Crystal, Symmetry, Method, Result
La6GeS5, "C2/m, monoclinic", r²SCAN+rVV10, elastic constant (C11) 137 GPa; elastic constant (C12) 43.2 GPa; elastic constant (C13) 61.7 GPa; elastic constant (C22) 137 GPa; elastic constant (C23) 62.1 GPa; elastic constant (C33) 118 GPa
C5H7CdCl2N3O3, "P-1, triclinic", r²SCAN+rVV10, elastic constant (C24) 4.1 GPa; elastic constant (C25) -0.4 GPa; elastic constant (C26) 10.8 GPa; elastic constant (C34) -1.3 GPa; elastic constant (C35) -6.3 GPa; elastic constant (C36) 3.3 GPa